Computed values

[DFT (LDA)] barium rhodium silver nitride (Ba2RhAgN) (No. 123): calculated bandgap = 0.0 eV
[hybrid DFT (HSE06)] TiW4 intermetallic (No. 87), (100)-oriented surface, thickness t = 10.6 Å: calculated bandgap = 0.0 eV